{"compound": "(112̄0) InAl₂BAs₄ surface", "space_group": "R3m", "system": "9.8 Å thick layer", "method": "HSE12", "remark": "doubtful: it includes the strain energy of another functional's geometry", "surface energy [J/m2]": 0.45}
{"compound": "InGa2P2Sb", "space_group": "Imm2", "system": "(010) surface, 8.2 Å film", "method": "HSEsol", "calculated smallest direct gap [eV]": 0.952}
{"compound": "YSeF", "space_group": "Pnma", "system": "neutral interstitial H (Hᵢ), 24 atoms per supercell", "method": "LDA", "remark": "doubtful: the moment doesn't fit the electron count, so bands are partly filled on this k-mesh", "net spin moment of the cell [μB]": 0.555, "largest spin moment on one atom [μB]": 0.059}
{"compound": "Zr₃SiO₈", "space_group": "I4̄2m", "system": "neutral Zr monovacancy (V_{Zr}) (4-fold site), 24 atoms per supercell", "method": "HSE06", "calculated widest gap near the Fermi level [eV]": 2.744, "calculated gap between filled and empty levels [eV]": 2.226, "net spin moment of the cell [μB]": 4, "largest spin moment on one atom [μB]": 0.706}
{"compound": "Li2UN2", "space_group": "P-3m1", "system": "neutral Li vacancy, 30-atom cell", "method": "PBEsol", "mean outward shift of the defect site's first shell of neighbours [Å]": -0.072, "largest shift of a host atom [Å]": 0.357}
{"compound": "ScSeCl", "space_group": "Pmmn", "system": "2D form, number of layers: 2", "method": "GW (G₀W₀@r2SCAN)", "calculated band gap [eV]": 3.23}
{"compound": "CsKSiF₆", "space_group": "F4̄3m", "method": "r2SCAN", "formation energy [eV/atom]": -3.36}
{"compound": "delta-TaNO", "method": "PBEsol", "formation energy [eV/atom]": -1.93}
{"compound": "Cs₂RuO₂Cl₄", "space_group": "I4/mmm", "method": "r2SCAN+rVV10", "volume [Å³/atom]": 27.5}
{"compound": "MnHfAs₂", "space_group": "P3̄m1", "method": "r2SCAN", "formation energy [eV/atom]": -0.82}
{"compound": "In₃Al₄As₄Sb₃", "space_group": "P1", "system": "neutral antisite Sb on the In sublattice (Sb_{In}) (next to 4 Sb), 42-site supercell, all Δμ = 0 relative to the elemental phases", "method": "PET-OMat-S (machine-learned potential)", "formation energy [eV]": 1.08}
{"compound": "Y₆In₂O", "space_group": "Fm3̄m", "system": "Si replacing In (Si_{In}), 1 out of 8", "method": "r2SCAN", "lattice constant a [Å]": 9.645, "mean distance from the doped site to its 12 nearest neighbours [Å]": 3.347, "change in volume per atom [%]": -1.154}
{"compound": "SnMoSe₄", "space_group": "Cm", "system": "neutral Se monovacancy (V_{Se}) (next to 2 Mo and 1 Sn), 36 atoms per supercell", "method": "r2SCAN+rVV10", "density of states within about 0.4 eV of the Fermi level [states/eV per atom]": 0.391}
{"compound": "(001) MgScZn₃ surface", "space_group": "Cmcm", "system": "6.5 Å thick layer", "method": "MACE-MPA-0 (machine-learned potential)", "surface energy [J/m2]": 1.12}
{"compound": "Sr₂ZnGa₃Al₄", "space_group": "P4̄m2", "system": "neutral antisite Ga on the Al sublattice (Ga_{Al}) (site 1 of 3), 40-site supercell, all Δμ = 0 relative to the elemental phases", "method": "r2SCAN", "formation energy [eV]": -0.04}
{"compound": "(101̄0) MgY₂Rh₃ surface", "space_group": "P3̄m1", "system": "12.1 Å thick layer", "method": "HISS", "calculated band gap [eV]": 0.00}